Computed values

CsRbAu₂ [Amm2] was studied in DFT (PBEsol) (remark: without LO-TO splitting), where its highest zone-center phonon frequency equals 108 cm⁻¹.

Within r2SCAN+D3(BJ), the point defect Sn_{Ga} (next to 4 P) in In₅Ga₂P₅As₂ [Cm] (1 in 6) is found to have a computed gap between filled and empty levels of 0.000 eV.

HoTlSe₂ [R3̄m] was studied in hybrid DFT (HSE06), where its net magnetic moment equals 1.00 μB per atom.

The neutral point defect Hᵢ in YHfSb [P4/nmm] (24-atom cell) was studied in DFT (r2SCAN), where its density of states within about 0.4 eV of the Fermi level equals 0.655 states/eV per atom.

Co₃Zn₂Ge₂ [R3̄m] was studied in DFT (PBEsol), where its formation energy equals -0.20 eV per atom.

InGaAl2S4Se2 [Cm] was studied in r2SCAN+D3(BJ), where its hole mass (harmonic mean over directions) equals 0.829 m_e and its energy of mixing from InAlS2Se and GaAlS2Se in the Cmc21 structure equals 6.054 meV/atom.

Within PBEsol+DMFT, Ir₄Co(110) [I4/m] (12.6 Å film) is found to have a largest lasting moment of a d shell in the paramagnet of 0.622 μB, a largest instantaneous moment of a d shell of 1.598 μB and a mass enhancement of the quasiparticles of 1.312.

Within DFT (PBEsol), RuPt₄Pd₃(100) [I4/mmm] (9.7 Å film) is found to have a work function of 5.42 eV.

Within r2SCAN+SOC, Ge₃Se₄(010) [C2/m] (7.4 Å film) is found to have an ionization potential of 5.29 eV.

Within PBEsol+DMFT, Ag substituting for Ir in Fe2Ir4GaAl [P4/mmm] (1 in 16) is found to have a largest lasting moment of a d shell in the paramagnet of 2.876 μB and a largest instantaneous moment of a d shell of 3.020 μB.

Within r2SCAN+SOC, Ba₄CuPt₇ [C222₁] (middle pair) (remark: doubtful: it includes the strain energy of another functional's geometry) is found to have an interaction energy of the pair (negative for attraction) of 0.015 eV.

Zr₄PtCu(110) [P4/mmm] (9.3 Å film) was studied in optB88-vdW (remark: doubtful: it includes the strain energy of another functional's geometry), where its surface energy equals 1.87 J/m².